First-principles data

Compound	Space group	Case	Method	Result
orthorhombic Nb1 Ni2 Ta3	Fmm2, no. 42	(010) face, no spin	r²SCAN	surface energy 2.83 J/m2
orthorhombic Mo1 Ta1 Te4	Pmn2_1, no. 31	-	r2SCAN+D4	net magnetic moment 0.00 μB/atom
orthorhombic Al1 Cu2 Li3 S8 Si2	Pma2, no. 28	-	HSE06	formation energy -0.99 eV/atom
tetragonal As4 Cd1 Ga2 Sn1	I-42m, no. 121	-	HSE06+D3	net magnetic moment 0.00 μB/atom
1H-CaAlSi	P-6m2	(0001) surface	r²SCAN	surface energy 0.99 J/m2
tetragonal Al1 La2 Mn2 Na2 O10	I4/mmm, no. 139	-	r²SCAN	volume 11.2 Å³/atom
monoclinic C2 N1 Ti8	C2/m, no. 12	-	r²SCAN	volume 13.9 Å³/atom
Zr8C6Bi5	P2/m	-	r²SCAN	formation energy -0.72 eV/atom